First-principles data

We ran r2SCAN meta-GGA on InLa2PtZn [P21/m, #11] and found that its bulk modulus is 58 GPa.

We ran r2SCAN meta-GGA on Ca2LaRh [Pnma, #62] and found that its unscreened plasma energy of free electrons is 1.72 eV, its least unscreened plasma energy over polarisations is 1.63 eV, its lowest plasmon is 11.01 eV, its plasmonic quality −ε1/ε2 at 633 nm is 0.29, its sunlight absorbed by an opaque piece is 44 % and its daylight through a 10 nm film is 35 %.

We ran r2SCAN+U on F7Tl4V [C2/m, #12] and found that its volume is 19.4 Å³ per atom.

When Bi4MgO9 [P2/c] is calculated with r2SCAN meta-GGA, the electron effective mass is 0.98 electron masses.